Computed values

| crystal | space group | method | shear modulus [GPa] | Young's modulus [GPa] |
|---|---|---|---|---|
| BeLiSb | No. 216 | DFT (r2SCAN) | 55 | 125 |